formula; case; method; remark; result
amorphous SiO2 with 4.1 OH per 100 Å² of surface; "reaction O-[C3H9Si]* + AlEt3 → O-AlEt2* + [C3H9Si]Et (AlEt3 = triethylaluminium) at a full inhibitor layer of (dimethylamino)trimethylsilane (bound by SiMe3(NMe2) + H* → SiC3H9* + C2H7N; 2.8 per nm²), less one molecule per cell,, slab cell with a surface area of 1.45 nm²"; r2SCAN+rVV10; "not checked against measurements; one patch of a glass that a learned potential made; the slab has a lower form"; "ΔE‡ relative to the separated reactants 1.17 eV; activation energy from the adsorbed state 2.25 eV; reaction energy with the products still adsorbed, referenced to the separated reactants -1.41 eV; energy of the separated products relative to the separated reactants -1.10 eV"
vitreous Si2N2O; reaction Si-O + H2 → Si-H + H-O of one molecule with one Si-O bond, one representative site, d(Si–O) = 1.6 Å, ∠Si–O–Si = 145°, attacked Si bound to 3 O + 1 N, leaving O to 2 Si; rev-vdW-DF2 on r2SCAN+rVV10 geometries; "barely checked against measurements; a learned potential made the glass; other bonds change too; probably about 0.2 eV too low, to judge by coupled cluster on molecules; the attacked bond doesn't fully break"; "transition state energy ETS (referenced to the free gas and pristine glass) 2.85 eV; ETS − E(lowest state of the molecule beside the bond) 2.90 eV"